Q: What does r2SCAN meta-GGA give for monoclinic Cr<sub>2</sub>W<sub>5</sub>V<sub>5</sub> (C2/m)?
A: The number of 3d electrons per vanadium atom in filled states is 3.9, the mean energy of the filled vanadium 3d states measured from the Fermi level is -1.60 eV, the number of 5d electrons per tungsten atom in filled states is 5.1, the mean energy of the filled tungsten 5d states measured from the Fermi level is -2.52 eV, the number of 3d electrons per chromium atom in filled states is 5.2 and the mean energy of the filled chromium 3d states measured from the Fermi level is -1.61 eV.

Q: What does r2SCAN meta-GGA give for tetragonal ZnAuPdMn (I-4m2)?
A: The number of 3d electrons per manganese atom in filled states is 5.5, the mean energy of the filled manganese 3d states measured from the Fermi level is -3.39 eV, the number of 4d electrons per palladium atom in filled states is 9.5, the mean energy of the filled palladium 4d states measured from the Fermi level is -3.14 eV, the number of 5d electrons per gold atom in filled states is 9.7 and the mean energy of the filled gold 5d states measured from the Fermi level is -5.26 eV.

Q: What does r2SCAN meta-GGA give for Mg5PdZn4 (P4/mmm)?
A: The number of 4d electrons per palladium atom in filled states is 9.7, the mean energy of the filled palladium 4d states measured from the Fermi level is -3.34 eV, the number of 3d electrons per zinc atom in filled states is 10 and the mean energy of the filled zinc 3d states measured from the Fermi level is -7.70 eV.

Q: What does r2SCAN meta-GGA give for monoclinic Au<sub>2</sub>Pd<sub>8</sub>Mg (C2/m)?
A: The number of 4d electrons per palladium atom in filled states is 9.4, the mean energy of the filled palladium 4d states measured from the Fermi level is -2.33 eV, the number of 5d electrons per gold atom in filled states is 9.7 and the mean energy of the filled gold 5d states measured from the Fermi level is -4.01 eV.